Simulation summary

GGA-PBEsol predicts that β′-ZnAg (space group Pm-3m, no. 221) has a density of states within about 0.2 eV of the Fermi energy of 0.242 states/eV per atom and a ⟨v_F⟩ of 14.65 10⁵ m/s. DFT-LDA predicts that tetragonal barium palladium phosphide (BaPd2P2) (space group P4/mmm, no. 123) (at 0.5 GPa) has a density of states within about 0.2 eV of the Fermi energy of 0.340 states/eV per atom. r2SCAN+rVV10 predicts that trigonal PtTe2 (platinum ditelluride) (space group P-3m1, no. 164) has a density of states within about 0.2 eV of the Fermi energy of 0.383 states/eV per atom and a ⟨v_F⟩ of 5.450 10⁵ m/s. DFT-LDA predicts that AlB2-type tantalum diboride (space group P6/mmm, no. 191) (+0.75% biaxial strain parallel to (0001)) has a density of states within about 0.2 eV of the Fermi energy of 0.306 states/eV per atom, a ⟨v_F⟩ of 9.212 10⁵ m/s, a strain energy per atom of 1.765 meV/atom and a mean in-plane stress σ_∥ (positive = tensile) of 4.409 GPa. DFT-LDA predicts that trigonal SnGeSi (space group P-3m1, no. 164) (-2.25% [11-20] uniaxial strain) has a density of states within about 0.2 eV of the Fermi energy of 0.070 states/eV per atom. GGA-PBEsol predicts that tetragonal Li-Pd compound Li3Pd (space group I4/mmm, no. 139) (keeping the Li3In lattice) has a density of states within about 0.2 eV of the Fermi energy of 0.317 states/eV per atom, a ⟨v_F⟩ of 6.437 10⁵ m/s, an elastic stiffness coefficient c11 of 15.34 GPa, an elastic stiffness coefficient c12 of 17.16 GPa, an elastic stiffness coefficient c13 of 8.41 GPa and an elastic stiffness coefficient c33 of 21.36 GPa. GGA-PBE gives a sheet of TiGePTe2 (-2% biaxial strain in its plane) a density of states within about 0.2 eV of the Fermi energy of 0.493 states/eV per atom. GGA-PBE predicts that a 2D sheet of Ta2PdS3Se3 (uniaxial strain of +1.2% in the sheet plane, transverse to the shortest primitive vector) has a density of states within about 0.2 eV of the Fermi energy of 0.139 states/eV per atom, a strain energy per atom of 1.199 meV/atom and a 2D uniaxial stress σ (positive in tension) of 0.974 N/m. MS2 gives rhombohedral Hf5CN4 (space group R-3m, no. 166) a density of states within about 0.2 eV of the Fermi energy of 0.291 states/eV per atom. GGA-PBE gives AgNi2Al (space group F-43m) (at 3 GPa) a density of states within about 0.2 eV of the Fermi energy of 0.598 states/eV per atom and a ⟨v_F⟩ of 5.449 10⁵ m/s. r²SCAN predicts that Cu2CoSn (space group Fm-3m) (remark: doubtful) has a density of states within about 0.2 eV of the Fermi energy of 0.916 states/eV per atom, a ⟨v_F⟩ of 3.062 10⁵ m/s and a DOS spin polarization near E_F of -69.70 %. DFT-LDA gives ZrWS4 (space group P-6m2) (remark: doubtful) a density of states within about 0.2 eV of the Fermi energy of 0.206 states/eV per atom. r²SCAN predicts that hexagonal rhenium tungsten selenide (ReWSe4) (space group P-6m2, no. 187) has a density of states within about 0.2 eV of the Fermi energy of 0.367 states/eV per atom, a DOS spin polarization near E_F of 74.87 % and a maximum local spin moment of 0.884 Bohr magnetons. revPBE gives SrCaRu2O6 (space group P4/mmm) (at 12 GPa) (remark: doubtful) a density of states within about 0.2 eV of the Fermi energy of 0.452 states/eV per atom and a maximum local spin moment of 1.111 Bohr magnetons. GGA-PBE predicts that Fe3Ni5 (space group Pmm2) (+1% biaxial strain in the (001) plane, other dimensions held) has a density of states within about 0.2 eV of the Fermi energy of 1.022 states/eV per atom, a DOS spin polarization near E_F of -66.09 %, a maximum local spin moment of 2.703 Bohr magnetons, a strain energy per atom of 2.799 meV/atom and a mean in-plane stress σ_∥ (positive = tensile) of 4.080 GPa. rSCAN predicts that tetragonal lead ruthenium tin oxide (PbRu2SnO6) (space group P4/mmm, no. 123) (at 8 GPa) (remark: doubtful: the k-mesh, or the interpolation on it, may be too coarse) has a density of states within about 0.2 eV of the Fermi energy of 0.899 states/eV per atom. GGA-PBE predicts that cubic ScN (scandium nitride) (space group Fm-3m, no. 225) has a density of states within about 0.2 eV of the Fermi energy of 0.026 states/eV per atom. AM05 predicts that TiCr3N2 (space group Imm2) has a density of states within about 0.2 eV of the Fermi energy of 0.623 states/eV per atom. r²SCAN predicts that tetragonal Ti-Ni compound Ti2Ni (space group I4/mcm, no. 140) (keeping the Zr2Ni lattice) has a density of states within about 0.2 eV of the Fermi energy of 1.842 states/eV per atom. r²SCAN predicts that B2 CoAl (space group Pm-3m) (+1% biaxial strain in the (001) plane) has a density of states within about 0.2 eV of the Fermi energy of 0.375 states/eV per atom, a ⟨v_F⟩ of 3.187 10⁵ m/s, a strain energy per atom of 2.610 meV/atom and a mean in-plane stress σ_∥ (positive = tensile) of 3.757 GPa. GGA-PBE predicts that orthorhombic Pd-Ni-Zn compound PdNiZn2 (space group Pmmm, no. 47) has a density of states within about 0.2 eV of the Fermi energy of 0.284 states/eV per atom and a ⟨v_F⟩ of 7.873 10⁵ m/s. optB86b-vdW gives rhombohedral vanadium telluride (V2Te3) (space group R-3, no. 148) a density of states within about 0.2 eV of the Fermi energy of 1.042 states/eV per atom, a DOS spin polarization near E_F of 85.36 % and a maximum local spin moment of 2.029 Bohr magnetons. GGA-PBEsol predicts that hexagonal Pt6GeSi2 (space group P-6, no. 174) has a density of states within about 0.2 eV of the Fermi energy of 0.198 states/eV per atom. SCAN gives tetragonal Ti-Ag compound Ti2Ag (space group I4/mmm, no. 139) (at 1.5 GPa) (remark: doubtful: the average over energy may be far from the value at the Fermi level itself, and can even change the other way) a density of states within about 0.2 eV of the Fermi energy of 0.605 states/eV per atom.